Computed values

r2SCAN+rVV10 predicts that the reaction SiH3(NiPr2) → SiH3* + NiPr2* (dissociative adsorption) on bare InAs(110) (1.57 nm² cell) has a new Si-As bond length in the product of 2.34 Å and a new N-In bond length in the product of 2.08 Å.